First-principles data

## gaseous NbS, name: niobium monosulfide
ωB97M-V//ωB97X-D3(BJ) results
remark: a ground state's spin is unsure; spin-contaminated
proportion of Nb 5s character in the extra electron's orbital in the optimised anion structure: 81 %
proportion of the added electron's orbital lying outside the occupied shells of the free atoms at the optimized anion geometry: 13 %
rms radius of the added electron's orbital at the anion equilibrium geometry: 2.5 Å

## non-polar orthorhombic (Pbcn) HfO2 with Si on 6.25% of the cation sites, clamped to the polar phase's (111) plane at +1% biaxial strain, in its own lowest orientation, one quasi-random Hf30Si2O64 cell
GGA-PBEsol results
remark: not checked against measurements
energy relative to the polar orthorhombic Pca2_1 film: 23.0 meV per formula unit

## amorphous phase of In-Ga-Zn-O with 2:2:1 cation stoichiometry, Ga atom (bonded to 4 O; 2.49 Å from the defect) at interstitial H (charge -1; as H on metal; nearest metals In at 1.7 Å, Ga at 2.5 Å, Ga at 2.6 Å, Zn at 3.2 Å and Ga at 3.3 Å)
LAK on r2SCAN geometries results
remark: such values missed their lab check; a learned potential made the glass; usually not the lowest form at this charge; includes a lasting rearrangement of the glass
nuclear quadrupole coupling constant C_Q of ⁷¹Ga: 16.6 MHz

## Ruddlesden-Popper phase Ba3Ti2O7, (001) film at +2% biaxial strain, space group Fmm2, the ideal Ruddlesden-Popper cell's axes a ≤ b
r2SCAN+rVV10 results
remark: this method missed its lab check; r2SCAN+rVV10 missed a lab check of how strain shifts anatase's soft mode
wavenumber of the soft transverse optical phonon polarised along a: 154 1/cm
soft-mode frequency ωs in the b direction: 154 1/cm
soft TO mode frequency for E ∥ c: 183 1/cm
fraction of the a-axis ionic permittivity due to the soft mode: 0.29
proportion of the ionic dielectric response along b arising from the soft phonon: 0.29
Δε_soft/ε_ion along c: 0.32

## a-SiO2 with a surface OH coverage of 4.1 per nm², reaction O-H* + SiMe3(OMe) → O-SiMe3* + MeOH (SiMe3(OMe) = methoxytrimethylsilane), 1.45 nm² cell, gas at 10 Pa
transition-state theory on optB88-vdW//r2SCAN+rVV10 results
remark: not checked against measurements; one patch of a glass that a learned potential made; the slab has a lower form
−kB d ln k_des/d(1/T) of the gaseous product at 250 °C: 0.43 eV
common logarithm of k_des in s⁻¹ for the volatile product at 250 °C: 11.6

## wurtzite GaN alloyed with Y at 25% of the cation sites, stress-free, one quasi-random Ga36Y12N48 cell, uniform polarization reversal through the layered hexagonal structure
r²SCAN results
remark: not checked against measurements
switching barrier Eb: 317.5 meV per formula unit
end-point energy difference of the switching path (final minus initial) at fixed dopant arrangement: 9.6 meV per formula unit

## SrRh6As4 [#187], r2SCAN structure
LAK + Boltzmann transport with a constant mean free path results
remark: the same calculation in r2SCAN missed its lab check; a component's sign depends on the scattering that is assumed
initial slope dρ_H/dB of the ordinary Hall resistivity for B ∥ a at 295 K (negative if electron-like): -1.31 ×10⁻¹⁰ m³/C
ordinary weak-field Hall coefficient at 295 K with the field along the c axis (negative for electron-like carriers): 0.146 ×10⁻¹⁰ m³/C
ordinary Hall coefficient R0 in the weak-field limit at 295 K, averaged over directions (negative for electron-like carriers): -0.822 ×10⁻¹⁰ m³/C

## diamond cubic Si [Fd-3m], Te on Si's site next to interstitial F, in its lowest form at each charge
HSE results
relaxation volume ΔV_rel of the +1 charge state, Fermi energy at the valence band edge: 21.5 Å3
relaxation volume of the defect with charge +1, electron chemical potential at the CBM: 18.7 Å3
slope of defect formation energy vs. (001) biaxial tensile strain, charge state +1, Fermi level at VBM: -166 meV/%
strain sensitivity of the defect formation energy under [110] uniaxial tensile stress, signed minimum over orientations (q = +1, Fermi level at VBM): -81 meV/%
max ∂E_form/∂ε for [110] uniaxial stress, tension positive, maximum taken over orientations, charge state q = +1, εF = VBM: -74 meV/%